First-principles data

compound  symmetry  system  theory  remark  energy relative to the state initialized with parallel spins [meV per Co atom]
BaCoSeSO8  Cm, #8  moments aligned ↑↑↓  LDA  doubtful  18.70
Co2PdCu2  C2/m  spins up-up-down  PBEsol  doubtful  139.8
RhCoPtAl  Pmmm, #47  120° spiral spin structure  HSE06  doubtful  -40.41
Na2CoF2Cl2  C2/m, #12  90° spiral spin structure  HSE06  doubtful  -0.308